Calculated properties

formula & space group & case & functional & remark & calculated band-gap energy [eV] & measured \\
\hline
YScO3 & R-3 & - & HSE06 & - & 6.18 & YScO3 (phase not stated): band gap = 5.8 eV (film, co-sputtered on Ge) \\
TaAs & P-62m & - & optB88-vdW & - & 0.00 & - \\
CuRuTa & I4mm & - & HSE06 & - & 0.00 & - \\
AgCuF6 & R-3 & +2.4% biaxial strain in the (11-20) plane & HSE06 & doubtful: two programs disagree under PBEsol & 2.35 & - \\